{"formula": "Fe5Rh", "case": "(100) surface slab, t ≈ 13 Å, outermost Fe atoms replaced with Os", "xc": "DFT (PBEsol)", "avg. NN distance r_NN [Å]": 2.446, "thickness d from the bottommost to the topmost atom [Å]": 11.81, "d_NN between a substituted site and the rest of the film [Å]": 2.472}
{"formula": "C3NH5Br", "sg": "P-1, #2", "case": "two-dimensional structure, 1 monolayer", "xc": "r2SCAN+rVV10", "ionisation energy [eV]": 7.07}
{"formula": "In3Se4", "sg": "R-3m", "lab value": "a = 3.964, c = 39.59 Å (layered rhombohedral)", "xc": "rVV10", "unit-cell edge length a [Å]": 4.090, "unit-cell parameter c [Å]": 38.39}
{"formula": "HfZrTiPd4As4", "sg": "Pm", "case": "Sc substituting for Zr, 1 in 4", "xc": "HSE06 hybrid DFT", "calculated ε(lowest unoccupied) − ε(highest occupied) [eV]": 0.000}
{"formula": "MnFeCoNi(100)", "sg": "I-4m2, #119", "case": "6.9 Å slab", "xc": "HSE06 hybrid DFT", "net magnetic moment μ [μ_B/atom]": 2.42}
{"formula": "Ca4Tl4S4Br3Cl", "sg": "R3m", "xc": "vdW-DF-C09", "harmonic mean of the directional hole effective masses [m₀]": 0.553}
{"formula": "CoPTe(001)", "sg": "P2_13, #198", "case": "5.8 Å slab", "xc": "WC", "ionisation energy [eV]": 4.72}
{"formula": "Sc4BBi2(001)", "sg": "I4/mmm, #139", "case": "7.5 Å slab", "xc": "r2SCAN+SOC", "surface energy σ [J/m^2]": 0.54}